First-principles data

| crystal | symmetry | case | method | remark | result |
|---|---|---|---|---|---|
| HfO2 | Pca21 | Sc on Hf's site next to Ta on Hf's site, charge -1, spin 1/2, about C1 symmetry, nucleus: O with 1 Ta at 2.04 Å and 2 Hf at 2.11 to 2.14 Å, 2.04 Å from the atom with the most spin | r2SCAN on HSE06 geometries | the electron may be partly the host's own | ¹⁷O NQCC 2.49 MHz; spin-up minus spin-down electron count in the atom's Voronoi cell 0.044 electrons |
| β-Ga2O3 | C2/m | C on O's site next to Ti on Ga's site, charge 0, spin 1/2, on the Ga site with 6 O at a mean 2.00 Å and the O site with 3 Ga at a mean 1.87 Å, about Cs symmetry, nucleus: O with 2 Ga at 1.85 to 2.00 Å and 1 Ti at 1.92 Å, 2.89 Å from the atom with the most spin, mean of 2 alike | r2SCAN on HSE06 geometries | this charge is never the stable one; the sign means little, as η is near 1 | ¹⁷O NQCC 3.57 MHz |
| bixbyite Y2O3 | - | F–N defect pair (F(O)–N(O)), charge -1, spin 1/2, about C1 symmetry, nucleus: O with 4 Y at 2.21 to 2.30 Å, 4.56 Å from the atom with the most spin | r2SCAN on HSE06 geometries | this charge is never the stable one; the sign means little, as η is near 1 | ¹⁷O NQCC 1.16 MHz |
| hexagonal La2O3 | - | substitutional Ti impurity at the La site (Ti(La)), charge 0, spin 1/2, about Cs symmetry, nucleus: O with 1 Ti at 1.91 Å and 3 La at 2.50 to 2.58 Å, 1.91 Å from the atom with the most spin, mean of 2 alike | r2SCAN on HSE06 geometries | - | ¹⁷O NQCC -0.17 MHz; spin-up minus spin-down electron count in the atom's Voronoi cell -0.005 electrons |
| zircon-type HfSiO4 | - | B–Si defect pair (B(Si)–Si(Hf)), charge 0, spin 1/2, about C1 symmetry, nucleus: O with 1 Si at 1.68 Å and 1 Hf at 2.49 Å, with the most spin | r2SCAN on HSE06 geometries | a lower, rearranged state exists; the sign means little, as η is near 1 | ¹⁷O NQCC 10.8 MHz |
| ZnO | - | substitutional Ni impurity at the Zn site (Ni(Zn)), charge 0, spin 1, about Cs symmetry, nucleus: O with 4 Zn at 1.97 to 1.98 Å, 4.95 Å from the atom with the most spin | r2SCAN on HSE06 geometries | - | ¹⁷O NQCC -0.11 MHz; spin-up minus spin-down electron count in the atom's Voronoi cell 0.003 electrons |
| alpha-quartz GeO2 | - | H–H defect pair (H(i)–H(i)), charge +1, spin 1/2, about C1 symmetry, nucleus: O with 2 Ge at 1.73 to 1.74 Å, 1.74 Å from the atom with the most spin | r2SCAN on HSE06 geometries | this charge is never the stable one | ¹⁷O NQCC -8.16 MHz; spin-up minus spin-down electron count in the atom's Voronoi cell 0.049 electrons |
| theta-Al2O3 | C2/m | Ga on Al's site next to a vacancy of O, charge -1, spin 1/2, on the Al site with 4 O at a mean 1.77 Å and the O site with 3 Al at a mean 1.79 Å, about C1 symmetry, nucleus: O with 3 Al at 1.75 to 1.86 Å, 3.37 Å from the atom with the most spin | r2SCAN on HSE06 geometries | - | ¹⁷O NQCC 3.97 MHz; spin-up minus spin-down electron count in the atom's Voronoi cell 0.024 electrons |